Simulation summary

CoCO3 (R-3c), +1.5% uniaxial strain along [0001] by GGA-PBE -> calculated band gap 0.5 eV
K2NiF4-type Ba2S4Zr by LDA -> V/N 26 A^3/atom